Computed values

AlAsIn7P7 (Pm, No. 6), neutral vacant P site (Va_P) (site 2 of 7), 32 atoms per supercell by hybrid DFT (HSE06) -> calculated energy of the lowest unoccupied state relative to the highest occupied state 0.000 eV
AgCu2PS4 (Pmn2_1, No. 31), Co replacing P (Co_P), on 1 of 4 sublattice sites by ωB97X -> calculated energy of the lowest unoccupied state relative to the highest occupied state 4.963 eV
AsB4PSb2 (I-42m, No. 121), neutral vacant Sb site (Va_Sb), 32 atoms per supercell by DFT (PBEsol) -> calculated energy of the lowest unoccupied state relative to the highest occupied state 0.000 eV
Sr3BeN2O (P4/mmm), neutral Be vacancy, 28-atom cell by hybrid DFT (HSE06) -> calculated energy of the lowest unoccupied state relative to the highest occupied state 0.670 eV, net spin magnetic moment per cell 2 μB, highest spin moment of any atom 0.550 μB